Simulation summary

Crystal, Symmetry, System, Method, Remark, Formation enthalpy [eV]
Al2Pt4ScY, P-6m2, "Al_{Y} (q = 0), 32-atom supercell, referenced to the pure elements", r²SCAN+SOC, doubtful: it includes the strain energy of another functional's geometry, 1.9